## CuAgGe₄P₆ (Cm)
r2SCAN results
average distance between Cu and its 4 nearest neighbours: 2.277 Å
average distance between Ag and its 4 nearest neighbours: 2.432 Å

## Cu2ZnSnS2Se2 (C2)
r2SCAN results
average distance between Cu and its 4 nearest neighbours: 2.355 Å

## CuAlSeTe (Cc)
HSE06 results
average distance between Cu and its 4 nearest neighbours: 2.530 Å

## Cu₂HgSnSSe₃ (Cm)
r2SCAN results
average distance between Cu and its 4 nearest neighbours: 2.393 Å

## Cu₂HgGeSe₃Te (Cm)
r2SCAN results
average distance between Cu and its 4 nearest neighbours: 2.452 Å

## Ca₃Fe₂CuO₆ (C2/m)
r2SCAN results
average distance between Cu and its 4 nearest neighbours: 1.995 Å
average distance between Fe and its 4 nearest neighbours: 1.914 Å